We ran harmonic transition-state theory on optB88-vdW//rev-vdW-DF2 on the reaction Si3H8* → SiH3SiH2SiH2* + H* on Si-terminated NbSi2(10-12) precovered with 7.8 CH3O per nm² (1.53 nm² cell) (remark: the same calculation in rev-vdW-DF2 missed its lab check on clean surfaces' barriers; the surface itself rearranges; the layer rearranges into a higher form than its reference, and a lower one may exist; the barrier may be too high, as the path starts above the reactants' lowest state) and found that its lg(k_rev/s⁻¹) at 300 °C, site-normalised, unit coverages is 1.9.
When the reaction Ir(C2H4)2(acac)* → Ir(C2H4)2* + acac* on Ir(111) precovered with 6.2 CH3 per nm² (1.61 nm² cell, acac: acetylacetonate) is calculated with harmonic transition-state theory on RPBE//rev-vdW-DF2 (remark: may be too fast, as any rise to the separated fragments isn't counted), the log10(reaction probability per collision from the gas) at 300 °C, site blocking by the layer ignored is -52.4.
We ran PBEsol at r2SCAN's lattice on the complex formed by nitrogen incorporated on the oxygen sublattice and silicon incorporated on the lanthanum sublattice (N_O–Si_La) in hexagonal La2O3 (space group P-3m1) (charge +3, at a 4-fold site of O, C1 symmetry, local vibrational mode: the highest of 5, mainly a stretch of O-N) (remark: its lab check passed, but had no case like this) and found that its wave number within the harmonic approximation is 1082 cm^-1.
We ran DFT-HSE06 on chromium incorporated on the indium sublattice (Cr_In) in ordered In0.5Al0.5P (space group P-4m2) and found that its nearest-neighbour distance dNN of Cr (neighbour: P), charge +1 is 2.36 Å, its off-centre displacement of the Cr atom at charge +1 is 0.02 Å, its nearest-neighbour distance dNN of Cr (neighbour: P), charge 0 is 2.40 Å, its off-centre displacement of the Cr atom at charge 0 is 0.02 Å, its nearest-neighbour distance dNN of Cr (neighbour: P), charge -1 is 2.43 Å and its off-centre displacement of the Cr atom at charge -1 is 0.02 Å.
When a recoil event initiated on the silicon sublattice of Si2N2O (sinoite structure, c < b < a, PKA with 3 N and 1 O nearest neighbours, 200 atoms at 0 K, launch direction [-1 0.3 -0.33] lying 23° from the nearest bond, closest pass 0.6 Å to the O atom 1.5 Å ahead, a single trajectory at a recoil energy of 32.6 eV) is calculated with r2SCAN molecular dynamics, the PKA displacement magnitude Δr(t = 3.76 fs) is 0.53 Å, the PKA displacement magnitude Δr(t = 5.33 fs) is 0.70 Å, the PKA displacement magnitude Δr(t = 8.01 fs) is 0.91 Å, the PKA displacement magnitude Δr(t = 11.59 fs) is 1.13 Å, the PKA displacement magnitude Δr(t = 16.57 fs) is 1.38 Å and the PKA displacement magnitude Δr(t = 24.46 fs) is 1.72 Å.
When a vacancy of C next to interstitial H in 4H-SiC (space group P63mc) (on the hexagonal site of C, net spin 0 μB at charge +3 and 1 μB at charge +2, in a metastable form at charge +3) is calculated with HISS (remark: one charge is never the lowest (negative U); such values missed their lab check), the E_rel (q = +3, from the q = +2 geometry) is 0.71 eV and the E_rel (q = +2, from the q = +3 geometry) is 0.79 eV.
We ran PW6B95-D3(BJ)//ωB97X-D3(BJ) on the reactant complex (RC) for the abstraction BBr3(g) + GeH3(g) → BBr2(g) + GeH3Br(g) (spin multiplicity 2) (remark: not checked against measurements) and found that its ΔH(298 K) relative to separated reactants is -44.1 kJ/mol.
When the complex formed by carbon incorporated on the nitrogen sublattice and zirconium incorporated on the aluminum sublattice (C_N–Zr_Al) in wurtzite AlN (space group P63mc) (charge -1, spin 1/2, about Cs symmetry, nucleus: Zr with 4 N at 2.09 to 2.78 Å and 1 C at 2.14 Å, part of the defect and with the most spin) is calculated with DFT-HSE06 (remark: not checked against measurements), the CQ(⁹¹Zr) is -21.9 MHz and the EFG asymmetry parameter η is 0.38.